Calculated properties

Compound & System & Theory & Remark & Dissociation energy for loss of one atom as an isolated adatom [eV] \\
\hline
a 3-atom Ta cluster on bare β-Si3N4(0001) & lowest form found, unreacted with the surface & GGA-PBEsol & the same calculation in r2SCAN+rVV10 missed its lab check; an atom lies within the surface; the intact adatom is only metastable; rests on an intact structure that is metastable against reacting with the surface; the surface is metastable, as it has a lower form & -0.74 \\
Au_6 adsorbed on pristine CoSi$_{2}$(111) with an outermost Si-Co-Si trilayer & best structure from the search, no reaction with the substrate & RPBE & the same calculation in r2SCAN+rVV10 missed its lab check; a larger cell may hold a lower, longer shape & -0.31 \\
Mg_5/GaAs(110) (clean surface) & best structure from the search, no reaction with the substrate & r²SCAN+rVV10 & this method missed its lab check; a larger cell may hold a lower, longer shape; the flat form isn't level & 0.59 \\
a 6-atom Zn cluster on θ-TaN(0001), with a full layer of NH in the places of the next N & lowest form found, unreacted with the surface & RPBE & the same calculation in r2SCAN+rVV10 missed its lab check; a larger cell may hold a lower, longer shape; an idealized termination & 0.11 \\
a 4-atom Ru cluster on bare monoclinic WO3(001) & lowest form found, unreacted with the surface & rev-vdW-DF2 & the same calculation in r2SCAN+rVV10 missed its lab check; an atom lies within the surface; the flat form isn't level & 2.89 \\
W_3 on clean α-MoO$_{3}$(010) & best structure from the search, no reaction with the substrate & r²SCAN+rVV10 & this method missed its lab check; an atom lies within the surface; may include a change of the surface itself; includes a change of depth between the clusters; rests on an intact structure that is metastable against reacting with the surface & -0.47 \\